A beryllium–carbon defect pair (Be(B)–C(N)) in cubic BN (charge -1, spin 1/2, about C3v symmetry, nucleus: B with 4 N at 1.56 to 1.57 Å, 2.85 Å from the atom with the most spin, mean of 3 alike) was studied in HSE06 hybrid DFT, where its boron-11 quadrupole coupling constant (QCC) equals -0.11 MHz, its Voronoi spin population of the atom equals -0.001 electrons and its integrated p spin density inside the atomic PAW sphere equals -0.001 electrons.